Computed values

r2SCAN run on sapphire (Al2O3), pair made of Al-site Ca and O-site C, charge +1 (remark: such values missed their lab check, which had only other elements) finished: Al 2p EB(defective) − EB(pristine) in the initial-state picture for an atom 2.2 Å from the defect centre = -0.29 eV, Al 2p EB(defective) − EB(pristine) in the initial-state picture for an atom 2.4 Å from the defect centre = 0.16 eV, Al 2p EB(defective) − EB(pristine) in the initial-state picture for an atom 2.6 Å from the defect centre = 0.87 eV
r2SCAN run on AlN, pair made of Al-site Y and Al-site Si, charge -1 (remark: such values missed their lab check, which had only other elements) finished: Al 2p EB(defective) − EB(pristine) in the initial-state picture for an atom 2.4 Å from the defect centre = -0.73 eV, Al 2p EB(defective) − EB(pristine) in the initial-state picture for an atom 2.7 Å from the defect centre = -0.30 eV, Al 2p EB(defective) − EB(pristine) in the initial-state picture for an atom 2.8 Å from the defect centre = -0.45 eV, Al 2p EB(defective) − EB(pristine) in the initial-state picture for an atom 3.4 Å from the defect centre = -0.51 eV, initial-state Al 2p ΔBE referenced to the defect-free host (1 atom, distance to defect center 3.5 Å, algebraic minimum over 2 nonequivalent sites at that distance) = -0.45 eV, initial-state Al 2p core-level shift (CLS, binding-energy scale) from pristine bulk for one atom in the shell 3.5 Å from the defect center, higher in value of the shell's 2 site classes = -0.28 eV